Simulation summary

[HISS] AsS2 (C2), sheet, 1 layer: electron affinity = 3.04 eV
[r2SCAN] As4 Pd2 Sr1 (#139): formation energy = -0.50 eV per atom